Compound  Case  Theory  Ti–I distance (bond broken in the reaction) [Å]  MBO of the Ti–I bond that breaks in the reaction  r_Ti–Si (bond formed during the reaction) [Å]  Titanium-silicon bond order from Mayer analysis for the bond that the reaction forms  r_Si–I (bond formed during the reaction) [Å]  Silicon-iodine bond order from Mayer analysis for the bond that the reaction forms
the reactant complex of the gas-phase insertion TiI4 + SiHCl → Ti(SiHClI)I3  singlet  ωB97X-D3(BJ)  2.64  0.86  3.17  0.26  2.64  0.70